Formula  Space group  Case  Method  Result
AsNO  #9  fixed PNO cell  HSE06  computed minimum direct energy gap 5.251 eV
BeZn₃S₄  #215  -  PBEsol  longitudinal sound velocity vl (polycrystalline) 5.952 km/s; vt (polycrystal) 3.233 km/s; θD^el 410.7 K